1. 3C-SiC in F-43m: PET-OMAD-S (machine-learned potential) total energy with respect to the R3m structure -1.64 meV/atom